Simulation summary

When Si–O bond cleavage in Si(OSiH3)2(OH)-OH (a cluster model of SiO2) by F⁻ in aqueous solution (explicit solvation by 3 further H2O, 1 mol dm⁻³ etchant, by an associative mechanism) is calculated with r²SCAN-D4/SMD//B3LYP-D4 (remark: this method missed its lab check), the free energy of activation ΔG_act (25 °C, max. rise from reactants or any prior minimum) is 76.3 kJ/mol and the lg(k/s⁻¹) per bond from Eyring theory at 25 °C and c(etchant) = 1 mol/L is -0.6.
When a surface Ru atom (bonded to 6 Al and 4 Ru, and to Ti of the adsorbate; 0.1 Å below the adsorbate-free surface's top heavy atom) beside intact adsorbed Ti(OMe)4 on pristine RuAl (110) facet (adsorption density 1.00 nm⁻²) is calculated with r²SCAN on r²SCAN+rVV10 geometries, the ground-state QTAIM charge of Ru is -1.88 e and the Bader charge of Ru with the core hole (hole charge included) is -1.78 e.
We ran optB86b-vdW on r²SCAN geometries on a neutral Nb vacancy in NbB2 in P6/mmm (remark: not checked against measurements) and found that its formation energy referenced to bulk Nb is 1.57 eV.
We ran transition-state theory on HSE06-D3(BJ)//r²SCAN+rVV10 on the reaction O-Hf(NEtMe)3* + N2H4 → O-Hf(NEtMe)2(NHNH2)* + HNEtMe (co-reactant's ligand exchange; following O-H* + Hf(NEtMe)4 → O-Hf(NEtMe)3* + HNEtMe; the grafted Hf is bonded to one O and one OH of the surface) on hydroxylated α-cristobalite SiO2(101) with 4.9 single silanols per nm² (periodic surface cell, 1.63 nm²) (remark: r2SCAN+rVV10 missed its lab check on barriers; a barrierless path may exist; a higher saddle may lie on the way; a lower path may exist) and found that its log10 k (s⁻¹) for barrier crossing from the adsorbed state, 400 °C is 3.3.
We ran PBE0-D3(BJ)//ωB97X-D3(BJ) on the gas-phase dissociative ionization e⁻ + SiH(OEt)2 → SiH(OEt) + OEt⁺ (rearranged) + 2 e⁻ (remark: not checked against measurements) and found that its Eth (thermochemical, 0 K) is 9.67 eV.
When the reaction Al-O + NH3 → Al-NH2 + H-O of one molecule with one Al-O bond in amorphous HfAl2O5 (at one 1.8 Å bond picked for a low transition state, with the attacked Al bonded to 4 O, and the leaving O to 3 Al at angles of 120° and 131° to the bond, at the transition state) is calculated with r²SCAN+rVV10 (remark: a learned potential made the glass; other bonds change too), the Bader charge on the attacked Al atom is 2.49 e, the Bader charge on the leaving O atom is -1.56 e, the AIM charge on the nitrogen atom from the reactant molecule is -1.52 e and the Bader charge q(H) of the transferred atom is 0.56 e.
We ran transition-state theory on rev-vdW-DF2//r²SCAN+rVV10 on the reaction CH3O3S* + H2 → MeSO3H + H* at a full inhibitor layer of methanesulfonic acid (bound by MeSO3H → CH3SO3* + ½ H2; 5.7 per nm²) on clean Ru(0001) surface (in-plane cell area 1.57 nm², pressure of the gas 10 Pa) (remark: r2SCAN+rVV10 missed its lab check on layers' densities and losses; the reference surface relaxed to a lower form) and found that its Arrhenius activation energy for desorption of the gaseous product at 250 °C is 0.91 eV and its common logarithm of k_des in s⁻¹ for the volatile product at 250 °C is 10.0.
We ran DD-r²SCAN on B on Si's site in HfSiO4 in I41/amd (in its lowest form at each charge) (remark: the supercell may bias an open shell's anisotropy; not checked against measurements) and found that its lowest eigenvalue of the elastic dipole tensor in charge state 0 (positive for lattice expansion) is -13.7 eV, its intermediate principal elastic dipole component, charge 0 (sign convention: positive = expansive) is -10.2 eV and its largest eigenvalue of the defect force-dipole tensor at charge 0 (positive when the defect expands the lattice) is -2.7 eV.
We ran HSE06-D3(BJ)//r²SCAN+rVV10 on the etch step (*Si)3SiBr + Br2(g) → (*Si)2SiBr2 + *SiBr (Br2 breaking the Si-Si back bond) on Br-terminated Si(111) with one Br per top-layer Si atom (1.15 nm^2 surface supercell) (remark: not checked against measurements; an adsorbed atom ends beneath the surface) and found that its ΔE (separated reactants → product, best site) is 2.82 eV.
When the I3 (T2) fault on the (0001) plane of cadmium selenide in P63mc, #186 is calculated with PBEsol on r²SCAN geometries (remark: not checked against measurements), the planar fault energy is -3.1 mJ/m².
We ran r²SCAN+rVV10 on the reaction toluidine → C7H8N* + H* (by N-H scission; toluidine = p-toluidine) on clean Mo(110) surface (simulation cell cross-section 1.12 nm²) and found that its dTS(N–H) of the bond cleaved in the reaction is 1.41 Å and its lower limit on the imaginary-mode wavenumber at the TS is 1368 cm^-1.
We ran PBE0-D3(BJ) on the gas-phase reaction BBr3(NMe3) → BBr3 + NMe3 (remark: this method missed its lab check) and found that its DH_298 (bond dissociation enthalpy) is 134.8 kJ/mol and its reaction entropy at 298 K and 1 bar is 185 J/(mol K).
When the fourth transition state in the aqueous cleavage of the Si-N bond of Si(NH2)3-N(SiH3)2 (a cluster model of silicon nitride) by water (helped by H2SO4) (3 further explicit waters, etchant at 1 mol/L, its parts already together, associative path; at this point: Si-N breaks) is calculated with B3LYP-D4/C-PCM, the interatomic distance r(Si-N) for the bond to the departing group is 2.459 Å and the magnitude of the imaginary vibrational frequency is 163 cm^-1.
When H2 adsorbate on OH/NH-terminated β-Si3N4(0001) (6.0 OH nm⁻², 6.0 NH nm⁻²) (molecular adsorption, coverage 0.67 nm⁻²) is calculated with HSE06-D3//r²SCAN+rVV10 (remark: not checked against measurements; the surface is metastable, as it has a lower form), the ΔE_ads (negative means binding) is -0.09 eV.
When the cadmium–iodine neutral-atom pair in isolation (energetically lowest electronic state obtained) is calculated with scalar-relativistic r²SCAN, the excitation energy from the lowest to the next electron configuration found at 0.6 Å is 0.98 eV, the excitation energy from the lowest to the next electron configuration found at 0.7 Å is 0.15 eV, the excitation energy from the lowest to the next electron configuration found at 0.8 Å is 0.02 eV and the excitation energy from the lowest to the next electron configuration found at 0.9 Å is 0.86 eV.
We ran HSE06 ΔSCF on r²SCAN geometries on an In atom (with a share of the trapped electrons; neighbours O at 2.14, 2.20, 2.20, 2.23 and 2.31 Å; nearest metal Zn at 3.02 Å; 4.45 Å from the defect) at interstitial H (charge -1; as a hydroxyl; nearest metals Zn at 2.3 Å, Zn at 2.4 Å, In at 2.7 Å, Zn at 2.7 Å and Zn at 2.8 Å) in amorphous In-Zn oxide (In:Zn = 1:3) (remark: not checked against measurements; a learned potential made the glass; it may ionize in a larger cell; metals trap two of the electrons, and in HSE06 such forms are almost never as stable as charge +1; without the cell's charged background, about 0.2 eV higher per unit of positive charge) and found that its EB(In 3d) − ⟨EB(In 3d, defect-free film)⟩ is -0.23 eV.